Crystal, Space group, Theory, Cell volume per atom [A^3/atom]
Sr2Zn2TiN4, Ccce, r²SCAN, 14
YZn4Ge2, C2/m, r²SCAN, 18